DFT results

Crystal & System & Method & Remark & Result \\
\hline
aluminum(111)–magnesium aluminate (001) (spinel type) interface & - & r2SCAN+rVV10 & this method failed a lab check: a work of adhesion's change between two substrates & W$_{sep}$ 0.51 J m⁻²; work of adhesion (capped at twice the metal surface energy) 0.51 J m⁻²; angle of contact 121 degrees \\
R-3m KPrTe2(10-14) on F-43m AlP(110) & - & r2SCAN+rVV10 with HSE06 band edges & 4f levels left out & ΔE$_v$ (KPrTe$_2$ relative to AlP) 1.08 eV; ΔE$_c$ (KPrTe$_2$ relative to AlP) 0.42 eV \\
Se-on-As or Se-on-P substitutional defect at the interface of In$_{0.5}$Ga$_{0.5}$P on (001) GaAs & impurity sheet density 0.78×10¹⁴ cm⁻² & DFT-r2SCAN & - & dopant energy at the interface relative to that in bulk GaAs -0.15 eV; dopant energy at the interface relative to that in bulk In$_{0.5}$Ga$_{0.5}$P 0.01 eV \\
palladium(111)–hafnium oxide (101) (tetragonal zirconia structure) interface & - & r2SCAN+rVV10 & - & interfacial distance 2.03 Å \\